First-principles data

Cd<sub>6</sub>SSe<sub>2</sub>Te<sub>3</sub> (Pmm2, orthorhombic) | GGA-PBEsol | theoretical maximum bandgap in the neighbourhood of the Fermi energy 0.406 eV | theoretical energy gap between occupied and unoccupied states 0.406 eV
HfZrCl<sub>4</sub>Br<sub>4</sub> (P2, monoclinic) | r2SCAN+D3(BJ) | mass per unit volume 4.029 g/cm³ | mean distance to the closest neighbouring atom 2.472 Å | cell length a 6.194 Å | length of lattice vector c 6.310 Å | β (conventional cell) 103.7 ° | mean bond length at the Hf site for 6-fold coordination 2.518 Å